DFT results

Calculations on bis(dimethylamino)dimethylsilane adsorbed on bare (0001) face of cobalt (cell footprint 0.84 nm²) with rev-vdW-DF2//r2SCAN+rVV10 (remark: this method missed its lab check on desorption; crowded by its periodic images) yield a molecular adsorption energy, E(surface + molecule) − E(surface) − E(molecule) of -1.10 eV.
Calculations on (cyclopentadienyl)tris(dimethylamido)hafnium adsorbed on a full inhibitor layer of aniline (bound by aniline → C6H6N* + ½ H2; 5.4 per nm²), less one molecule per cell, on bare (111) face of copper (cell footprint 1.48 nm²) with optB88-vdW//r2SCAN+rVV10 (remark: not checked against measurements) yield a molecular adsorption energy, E(surface + molecule) − E(surface) − E(molecule) of -0.82 eV.
With rev-vdW-DF2//r2SCAN+rVV10, we obtain for Mo(CO)6 adsorbed on a full inhibitor layer of (dimethylamino)trimethylsilane (bound by SiMe3(NMe2) → SiC5H14N* + ½ H2; 2.0 per nm²) on bare W(110) (1.48 nm² cell) (remark: not checked against measurements; it binds more strongly between the inhibitors) a molecular adsorption energy, E(surface + molecule) − E(surface) − E(molecule) of -0.37 eV.
Calculations on H2O adsorbed on a full inhibitor layer of aniline (bound by aniline → C6H6N* + ½ H2; 1.9 per nm²) on bare (0001) face of ruthenium (cell footprint 1.57 nm²) with rev-vdW-DF2//r2SCAN+rVV10 (remark: r2SCAN+rVV10 missed its lab check on layers' densities and losses) yield a molecular adsorption energy, E(surface + molecule) − E(surface) − E(molecule) of -0.82 eV.
Calculations on (cyclopentadienyl)tris(dimethylamido)hafnium adsorbed on amorphous SiO$_{2}$ slab bearing 4.1 surface Si-CH$_{3}$ groups per nm² (cell footprint 1.45 nm²) with r2SCAN+rVV10 (remark: not checked against measurements; one patch of a glass that a learned potential made; the slab may have a lower form) yield a molecular adsorption energy, E(surface + molecule) − E(surface) − E(molecule) of -0.76 eV.
With r2SCAN+rVV10, we obtain for 1-hexene adsorbed on bare (110) face of molybdenum (cell footprint 1.12 nm²) a molecular adsorption energy, E(surface + molecule) − E(surface) − E(molecule) of -2.31 eV.
With rev-vdW-DF2//r2SCAN+rVV10, we obtain for HfCl4 adsorbed on a full inhibitor layer of hexanethiol (bound by HexSH + OH* → C6H13S* + H2O; 4.2 per nm²) on amorphous HfO$_{2}$ surface with an OH density of 6.7 nm⁻² (cell footprint 1.19 nm²) (remark: not checked against measurements; includes a rearrangement of the surface; one patch of a glass that a learned potential made; the adsorbed precursor has a lower state, perhaps behind a barrier) a molecular adsorption energy, E(surface + molecule) − E(surface) − E(molecule) of -0.39 eV.
With optB88-vdW//r2SCAN+rVV10, we obtain for bis(cyclopentadienyl)dimethylhafnium adsorbed on amorphous Si$_{3}$N$_{4}$ with surface densities of 4.3 NH$_{2}$ and 4.3 NH per nm² (cell footprint 1.16 nm²) (remark: not checked against measurements; one patch of a glass that a learned potential made; the slab has a lower form) a molecular adsorption energy, E(surface + molecule) − E(surface) − E(molecule) of -0.98 eV.
With r2SCAN+rVV10, we obtain for bis(ethylbenzene)molybdenum adsorbed on a full inhibitor layer of aniline (bound by aniline + OH* → C6H6N* + H2O; 4.5 per nm²), less one molecule per cell, on amorphous Al$_{2}$O$_{3}$ surface with an OH density of 7.2 nm⁻² (cell footprint 1.11 nm²) (remark: not checked against measurements; one patch of a glass that a learned potential made; the slab has a lower form) a molecular adsorption energy, E(surface + molecule) − E(surface) − E(molecule) of -0.88 eV.
Calculations on HfCl4 adsorbed on a full inhibitor layer of acetylacetone (enol) (bound by Hacac + OH* → C5H7O2* + H2O; 3.0 per nm²), less one molecule per cell, on hydroxylated m-ZrO$_{2}$($\bar{1}$11), bridging OH coverage 4.5 nm⁻² (cell footprint 1.33 nm²) with optB88-vdW//r2SCAN+rVV10 (remark: not checked against measurements; the reference layer relaxed to a lower form) yield a molecular adsorption energy, E(surface + molecule) − E(surface) − E(molecule) of -1.99 eV.
Calculations on RuO4 adsorbed on AlN(0001) with three NH$_{2}$ and one NH$_{3}$ per four surface Al atoms (cell footprint 1.00 nm²) with optB88-vdW//r2SCAN+rVV10 (remark: not checked against measurements; the polar slab has an unscreened field) yield a molecular adsorption energy, E(surface + molecule) − E(surface) − E(molecule) of -0.54 eV.
Calculations on MoO2Cl2 adsorbed on a full inhibitor layer of butylphosphonic acid (bound by BuPO3H2 + OH* → PC4H10O3* + H2O; 4.7 per nm²) on amorphous Ta2O5 with 4.7 OH per nm² (1.27 nm² cell) with optB88-vdW//r2SCAN+rVV10 (remark: not checked against measurements; one patch of a glass that a learned potential made; the slab has a lower form) yield a molecular adsorption energy, E(surface + molecule) − E(surface) − E(molecule) of -0.63 eV.
Calculations on MoO2Br2 adsorbed on TiN(111) covered by a complete O layer continuing the N sublattice, with H on one third of the O atoms (cell footprint 0.93 nm²) with RPBE//r2SCAN+rVV10 (remark: not checked against measurements; crowded by its periodic images; the adsorbed molecule is an ion) yield a molecular adsorption energy, E(surface + molecule) − E(surface) − E(molecule) of -0.11 eV.